Simulation summary

According to RPBE//rev-vdW-DF2, the reaction step from Al(CH₃)₃* and MoOCl₃* to Al(CH₃)₃Cl* and MoOCl₂* on the Mo(110) facet (remark: only an estimate, as no saddle converged) has an activation barrier from the separately adsorbed reactants of 1.19 eV.
At the rev-vdW-DF2 level, the reaction Ru(Me-amd)2(CO)2* + H* → Ru(Me-amd)(CO)2* + HMe-amd* on Ru(0001) (HMe-amd: N,N'-dimethylacetamidine, Me-amd: N,N'-dimethylacetamidinate) (remark: this method missed its lab check; the saddle is only one stage's, and another may be higher; DFT didn't follow the whole path) shows an activation barrier from the separately adsorbed reactants of 0.79 eV.